Computed values

* Sc3InO6 in R3: r2SCAN, of the electrons alone, at long wavelengths birefringence 0.069, refraction index 2.086
* Co2YP2 in I4/mmm, tetragonal, (103)-oriented surface: r2SCAN surface formation energy 1.38 J/m2